reaction of [Hf(C2H3O2)(OH)(H2O)4]²⁺ with C2H4O2 in water to give [Hf(C2H3O2)2(H2O)4]²⁺ and H2O, ligand, in any protonation state: acetate by PBE0-D3(BJ)/SMD//B3LYP-D4 with 12 explicit outer waters (remark: not checked against measurements, and ωB97M-V/SMD's mean absolute error on binding constants is 2.5 log units) => log K_eq at 25 °C 3.8
solution equilibrium [WO4]^2- + C2H5NO2 <=> [WO3(C2H3NO2)(H2O)]^2- with water as the solvent, ligand, in any protonation state: acetohydroxamate by PBE0-D3(BJ)/SMD//B3LYP-D4 with 12 explicit outer waters (remark: not checked against measurements, and ωB97M-V/SMD's mean absolute error on binding constants is 2.5 log units) => log K_eq at 25 °C -2.3